Simulation summary

* Ta2RuCu (P4mm): DFT-PBE density of states within about 0.2 eV of the Fermi level 0.479 states/eV per atom, mean Fermi velocity 3.951 10⁵ m/s
* A15 Mo3Ge: DFT-PBEsol volume 14.8 Å³/atom